Ba5Sr (space group P4/mmm, tetragonal) by r2SCAN => cohesive energy 2.02 eV/atom, states at Fermi level 0.66 per eV per atom, unenhanced Sommerfeld coefficient 9.42 mJ/(mol K²), density 3.26 g/cm³
SrCa2Zn (space group Immm) by r2SCAN => cohesive energy 1.94 eV/atom, states at Fermi level 0.84 per eV per atom, unenhanced Sommerfeld coefficient 7.92 mJ/(mol K²), density 2.68 g/cm³
RbNiP (space group P21/m, monoclinic) by r²SCAN+rVV10 => cohesive energy 3.58 eV/atom, states at Fermi level 0.61 per eV per atom, unenhanced Sommerfeld coefficient 4.29 mJ/(mol K²), density 3.53 g/cm³
Ba5Zn4 (space group C2/m, monoclinic) by r2SCAN => cohesive energy 1.93 eV/atom, states at Fermi level 0.40 per eV per atom, unenhanced Sommerfeld coefficient 8.37 mJ/(mol K²)
Tl2PuS2Cl2 (space group Cmcm, orthorhombic) by r²SCAN+rVV10 => cohesive energy 3.85 eV/atom, density 6.53 g/cm³
RbK2U2S7 (space group Cmcm, orthorhombic) by r²SCAN+rVV10 => cohesive energy 4.54 eV/atom, density 4.14 g/cm³
Ca3Pu2TiN6 (space group Cm) by r2SCAN => cohesive energy 5.32 eV/atom, density 7.33 g/cm³
Ba4CaAg (space group P4/mmm, tetragonal) by r2SCAN => cohesive energy 2.27 eV/atom, states at Fermi level 0.55 per eV per atom, unenhanced Sommerfeld coefficient 7.86 mJ/(mol K²), density 3.79 g/cm³